First-principles data

* ScSnInC2 [P-4m2]: PBE (remark: doubtful) c-axis length 6.139 Å